crystal	case	functional	remark	Arrhenius activation energy E<sub>a</sub> with the adsorbed state as initial state, T = 250 °C [eV]	log10(k/s⁻¹) from the adsorbed state at 250 °C	decadic logarithm of the reverse reaction rate constant, k in s⁻¹, at 250 °C	E<sub>a</sub> for desorption of the gaseous product (Arrhenius, 250 °C) [eV]	log10 of the first-order rate constant for desorption of the gaseous product in s⁻¹ at 250 °C	log10 γ (γ = reaction probability per collision) at 250 °C
clean W(110)	reaction C2H5S* + H2O → EtSH + OH* at a full inhibitor layer of ethanethiol (bound by EtSH → C2H5S* + ½ H2; 6.1 per nm²), supercell area 1.48 nm², p<sub>gas</sub> = 10 Pa	transition-state theory on rev-vdW-DF2//r²SCAN+rVV10	r2SCAN+rVV10 missed its lab check on layers' densities and losses	0.38	4.5	12.0	1.12	7.5	-12.6